Calculated properties

r2SCAN gives interstitial fluorine (F$_\text{i}$) in cubic Fe$_7$Co (space group Im$\bar{3}$m) a partial atomic volume of a single added F atom of 13.9 Å³ and a difference in total cell magnetic moment (with minus without one interstitial F atom) of 1.49 Bohr magnetons.
r2SCAN gives interstitial fluorine (F$_\text{i}$) in inverse spinel MgGa$_2$O$_4$ (space group Imma) (remark: with one O atom pushed out of its site) a partial atomic volume of a single added F atom of 11.2 Å³.
r2SCAN predicts that interstitial fluorine (F$_\text{i}$) in hexagonal GdInO$_3$ has a partial atomic volume of a single added F atom of 3.4 Å³ and a difference in total cell magnetic moment (with minus without one interstitial F atom) of -0.28 Bohr magnetons.
r2SCAN predicts that interstitial fluorine (F$_\text{i}$) in monoclinic Y$_2$(CN$_2$)$_3$ (space group C2/m) has a partial atomic volume of a single added F atom of -2.0 Å³ and a difference in total cell magnetic moment (with minus without one interstitial F atom) of 1 Bohr magnetons.
r2SCAN gives interstitial fluorine (F$_\text{i}$) in tetragonal Pt$_2$Si (space group I4/mmm) a partial atomic volume of a single added F atom of 5.0 Å³ and a difference in total cell magnetic moment (with minus without one interstitial F atom) of 0.00 Bohr magnetons.
r2SCAN gives interstitial fluorine (F$_\text{i}$) in tetragonal NbSiO$_4$ (space group I4$_1$/amd) a partial atomic volume of a single added F atom of -2.7 Å³ and a difference in total cell magnetic moment (with minus without one interstitial F atom) of 0.01 Bohr magnetons.
r2SCAN gives interstitial fluorine (F$_\text{i}$) in tetragonal ZrMoN (space group P4/nmm) (remark: with one N atom pushed out of its site) a partial atomic volume of a single added F atom of 7.6 Å³.